We ran r2SCAN on SrGa$_{2}$S$_{2}$Se$_{2}$ (Cccm) and found that its mean electronic relative permittivity is 5.210 and its long-wavelength refractive index (mean over directions) is 2.283.
When In4SnS3 (I4/mmm) is calculated with PET-MAD-S 1.6 (machine-learned potential), the volume is 23.6 Å³/atom.
We ran SOGGA11 on Fr2ScInI6 (Fm-3m) (on the lattice of Fr2YInI6) (remark: without LO-TO splitting) and found that its highest zone-center phonon is 184 cm-1.
We ran SevenNet-l3i5 (machine-learned potential) on Nb$_{2}$Ti$_{3}$Mn intermetallic (R-3m) (remark: doubtful: it relaxed to a cell whose proportions differ from the given one's by over 8%) and found that its lowest optical phonon at the zone centre (negative if imaginary) is 74.89 cm⁻¹.
We ran PBEsol on RbMgP$_{3}$O$_{6}$ (R3) and found that its electron effective mass is 1.19 m_e.
When BeAu₂SiTe₄ (I-4, no. 82) (in the BeAg₂SiTe₄ lattice) is calculated with LAK, the computed smallest direct gap is 0.342 eV.
We ran PET-OMat-S (machine-learned potential) on Zr$_{4}$RhGa intermetallic (I422) and found that its shear modulus (Hill average) is 27.72 GPa, its Young's modulus (Hill average) is 76.73 GPa, its elastic constant C11 is 148.4 GPa, its elastic constant C12 is 102.1 GPa, its elastic constant C13 is 83.59 GPa and its elastic constant C33 is 157.2 GPa.
When Sc$_{3}$Rh$_{2}$Pt intermetallic (P4/mmm) is calculated with PET-MAD-S 1.6 (machine-learned potential), the bulk modulus is 131 GPa.